Calculated properties

1. amorphous phosphosilicate with a 1:8 phosphorus-to-silicon atom ratio (represented by Si32P4O74), reaction Si-O + HCl → Si-Cl + H-O of one molecule with one Si-O bond, a single typical 1.63 Å bond between the attacked Si (bound to 4 O) and the leaving O (bound to 2 Si, bond angle 156°): r2SCAN+rVV10 (remark: this method missed its lab check on reaction energies; the glass is a bond-switching model) ΔG_rxn (25 °C, each gas at 1 bar) 1.19 eV, ΔG_rxn (400 °C, each gas at 1 bar) 1.77 eV, ΔG_rxn (900 °C, each gas at 1 bar) 2.50 eV
2. Al2SiO5 (amorphous), reaction Si-O + HF → Si-F + H-O of one molecule with one Si-O bond, a single typical 1.63 Å bond between the attacked Si (bound to 4 O) and the leaving O (bound to 2 Si, bond angle 170°): r2SCAN+rVV10 (remark: this method missed its lab check on reaction energies; a learned potential made the glass; other bonds change too; the search is unsure in glasses with a metal) ΔG_rxn (25 °C, each gas at 1 bar) 0.43 eV, ΔG_rxn (400 °C, each gas at 1 bar) 1.04 eV, ΔG_rxn (900 °C, each gas at 1 bar) 1.83 eV
3. ordinary-density a-SiO2 constructed with a bond-switching algorithm, reaction Si-O + H2O → Si-OH + H-O of one molecule with one Si-O bond, single reaction site picked for a low TS: breaking bond 1.62 Å, first shell of attacked Si 4 O, first shell of leaving O 2 Si, angle at leaving atom 122°: r2SCAN+rVV10 (remark: this method missed its lab check on reaction energies; the glass is a bond-switching model; the attacked bond doesn't fully break) ΔG_rxn (25 °C, each gas at 1 bar) 0.50 eV, ΔG_rxn (400 °C, each gas at 1 bar) 1.13 eV, ΔG_rxn (900 °C, each gas at 1 bar) 1.93 eV
4. amorphous hydrogenated silicon carbonitride (a-SiCN:H) containing 39 at.% hydrogen (Si36N22C28H54 model), reaction Si-CH3 + HCl → Si-Cl + CH4 of one molecule with one Si-CH3 bond, attack at Si in 4-fold C coordination, breaking a typical 1.87 Å bond to C, which has 3 H and 1 Si nearest neighbors and bond angles of 111°, 111° and 112° with that bond: r2SCAN+rVV10 (remark: this method missed its lab check on reaction energies; the glass is a bond-switching model) ΔG_rxn (25 °C, gas-phase byproduct, each gas at 1 bar) -1.24 eV, ΔG_rxn (400 °C, gas-phase byproduct, each gas at 1 bar) -1.21 eV, ΔG_rxn (900 °C, gas-phase byproduct, each gas at 1 bar) -1.15 eV